{"compound": "[Sn(C2H4NO2)(OH)(H2O)](aq)", "system": "distorted seesaw, singlet, ligand bound by 1 amine N and 1 carboxyl O; ligand, in any protonation state: glycinate", "method": "B3LYP-D4/C-PCM with no outer waters", "d(O–H) of the most positively charged hydrogen [Å]": 0.971, "vibrational ZPE [kJ/mol]": 276.3, "ligancy of Sn": 4}
{"compound": "monoclinic hafnium(IV) oxide", "system": "H_i–S_O pair, charge 0, spin 1/2, on the O site with 3 Hf at a mean 2.08 Å, about C1 symmetry, nucleus: Hf with 6 O at 2.05 to 2.26 Å, 1 H at 2.36 Å and 1 S at 2.57 Å, 2.36 Å from the atom with the most spin", "method": "HSE06", "remark": "this charge is never the stable one; the isotropic part lacks core polarization", "principal component of A(¹⁷⁷Hf) with the smallest absolute value [MHz]": -7.56, "¹⁷⁷Hf A-tensor eigenvalue of intermediate magnitude [MHz]": -8.40, "largest-magnitude principal value of the ¹⁷⁷Hf hyperfine tensor [MHz]": -9.94}